{"formula": "cubic Ti-Mn-Co compound TiMn3Co4", "sg": "Im-3m, No. 229", "xc": "DFT-r2SCAN", "max. atomic moment [μB]": 3.18, "volume magnetization μ_0M [T]": 1.60, "spin polarization ratio at the Fermi energy (absolute value) [%]": 78, "magnetic energy difference ΔE = E_other − E_FM (lowest-energy other order) [meV per magnetic atom]": 127}
{"formula": "monoclinic CuCoMnF6 (copper cobalt manganese fluoride)", "sg": "C2/c, No. 15", "xc": "r2SCAN+U", "max. atomic moment [μB]": 4.17, "volume magnetization μ_0M [T]": 0.77, "magnetic energy difference ΔE = E_other − E_FM (lowest-energy other order) [meV per magnetic atom]": -47}
{"formula": "trigonal TiBr2 (titanium bromide)", "sg": "P-3m1, No. 164", "xc": "r2SCAN+U+rVV10", "max. atomic moment [μB]": 1.61, "volume magnetization μ_0M [T]": 0.00, "magnetic energy difference ΔE = E_other − E_FM (lowest-energy other order) [meV per magnetic atom]": -19}
{"formula": "monoclinic CuCrBr5 (copper chromium bromide)", "sg": "C2/m, No. 12", "xc": "r2SCAN+rVV10", "max. atomic moment [μB]": 2.82, "volume magnetization μ_0M [T]": 0.00, "magnetic energy difference ΔE = E_other − E_FM (lowest-energy other order) [meV per magnetic atom]": -26}
{"formula": "orthorhombic MnFeSe2 (manganese iron selenide)", "sg": "Pccm, No. 49", "xc": "DFT-r2SCAN", "max. atomic moment [μB]": 4.08, "volume magnetization μ_0M [T]": 0.00, "magnetic energy difference ΔE = E_other − E_FM (lowest-energy other order) [meV per magnetic atom]": -305}
{"formula": "monoclinic MnCr2O6 (manganese chromium oxide)", "sg": "P2_1, No. 4", "xc": "r2SCAN+U", "max. atomic moment [μB]": 2.69, "volume magnetization μ_0M [T]": 0.96, "spin polarization ratio at the Fermi energy (absolute value) [%]": 100, "magnetic energy difference ΔE = E_other − E_FM (lowest-energy other order) [meV per magnetic atom]": 11.6}
{"formula": "ThCmO2(BO3)", "sg": "Cm", "xc": "DFT-r2SCAN", "max. atomic moment [μB]": 6.45, "volume magnetization μ_0M [T]": 0.00, "magnetic energy difference ΔE = E_other − E_FM (lowest-energy other order) [meV per magnetic atom]": -6}
{"formula": "orthorhombic CrNi2B4 (chromium nickel boride)", "sg": "Immm, No. 71", "xc": "DFT-r2SCAN", "max. atomic moment [μB]": 1.76, "volume magnetization μ_0M [T]": 0.00, "spin polarization ratio at the Fermi energy (absolute value) [%]": 0.0, "magnetic energy difference ΔE = E_other − E_FM (lowest-energy other order) [meV per magnetic atom]": -34}